DFT results

3C-SiC (F-43m) with Ge on 6.25% of the C sites (3.0×10²¹ cm⁻³), periodic array of neutral dopants, at the undoped r2SCAN lattice, no spin-orbit coupling | DFT (r2SCAN) (remark: not checked against measurements) | mean energy of the Ge p level in the valence band (above the valence band edge): -0.68 eV | bottom of the Ge p level in the valence band (above the valence band edge): -1.06 eV | top of the Ge p level in the valence band (above the valence band edge): -0.27 eV | filling of the Ge p level in the valence band: 100 % | share on Ge of the Ge p level in the valence band: 30 %